{"formula": "CrAsO3", "sg": "Pnma", "xc": "r2SCAN+U", "formation enthalpy [eV/atom]": -1.7}
{"formula": "NbVS2", "sg": "P21/m, #11", "case": "no spin", "xc": "r²SCAN", "ρ [g/cm3]": 5.84, "cohesive energy [eV/atom]": 5.32, "total density of states (TDOS) at EF [per eV per atom]": 0.73}
{"formula": "Na3CrP2", "sg": "Ibam, #72", "xc": "r2SCAN+rVV10", "ρ [g/cm3]": 2.35, "cohesive energy [eV/atom]": 2.83, "total density of states (TDOS) at EF [per eV per atom]": 0.275}
{"formula": "ZrCo2Zn", "sg": "Fm-3m", "case": "double counting: fixed, kelvin: 600", "xc": "PBEsol+DMFT at 600 K with a fixed double counting", "share of the density of states projected onto magnetic ions at the poorer gap edge in dynamical mean-field theory (0 if there is no gap or a wide band sets it) [%]": 0.0}
{"formula": "Ho2ThAsSe2", "sg": "Immm", "xc": "r²SCAN", "formation enthalpy [eV/atom]": -1.9}
{"formula": "LiCr(CN2)2", "sg": "C2/c, #15", "xc": "r2SCAN+rVV10", "maximum on-site magnetic moment [μB]": 2.44, "saturation magnetisation μ_0M_s [T]": 0.00, "energetic preference for ferromagnetism over the lowest-lying alternative ordering [meV per magnetic atom]": -7}
{"formula": "Cs3BiSe3", "sg": "P213, #198", "xc": "r2SCAN+rVV10", "ρ [g/cm3]": 4.79, "energy relative to competing phases [meV/atom]": -57, "cohesive energy [eV/atom]": 3.01}
{"formula": "NbNiGa", "sg": "F-43m, #216", "xc": "PBE", "average volume per atom [Å³/atom]": 16}